Calculated properties

| crystal | space group | case | theory | remark | specific surface energy [J m-2] |
|---|---|---|---|---|---|
| (102)-oriented tetragonal TaMnPt2 surface | P4/mmm, tetragonal | - | DFT (r2SCAN) | - | 2.05 |
| Lu7Ru2Te2 | Imm2 | (021) surface | DFT (r2SCAN) | perhaps lowered by a distortion | 0.90 |
| (102)-oriented tetragonal gadolinium copper oxide surface | I4/mmm, tetragonal | - | DFT (r2SCAN) | may be polar | 1.17 |
| (11-26)-oriented LiNbO3-type zinc tin trioxide surface | R3c, rhombohedral | - | r²SCAN+rVV10 | may be polar | 1.87 |
| (114)-oriented orthorhombic La3Zn4Ga4 surface | Immm, orthorhombic | - | DFT (r2SCAN) | - | 1.07 |
| (0001)-oriented hexagonal Cu6ZnGe surface | P-6m2, hexagonal | - | DFT (r2SCAN) | - | 1.20 |
| (210)-oriented tetragonal Ta3B2 surface | P4/mbm, tetragonal | - | DFT-PBEsol | - | 3.71 |
| (11-20)-oriented rhombohedral Sb2SiTe4 surface | R3m, rhombohedral | - | r²SCAN+rVV10 | - | 0.48 |
| RbInTe2 | I4/mcm | (110) surface | r²SCAN+rVV10 | - | 0.30 |
| (0001)-oriented 6H-Ba3NiRu2O9 surface | - | - | DFT (r2SCAN) | - | 1.00 |
| (11-21)-oriented hexagonal ScWSi surface | P-62m, hexagonal | - | DFT (r2SCAN) | - | 1.98 |
| (001)-oriented orthorhombic Fe4Ni5Zn surface | Pmmm, orthorhombic | - | DFT (r2SCAN) | - | 1.96 |
| AgZn2InPo4 | I-42m | (001) surface | r²SCAN+rVV10 | - | 0.36 |
| Y3C2 | P-3m1 | (0001) surface | DFT (r2SCAN) | - | 0.56 |
| (102)-oriented tetragonal CaFePH surface | P4/nmm, tetragonal | - | DFT (r2SCAN) | - | 0.89 |
| Mg14Ag13 | Pm-3m | (111) surface | DFT (r2SCAN) | - | 1.11 |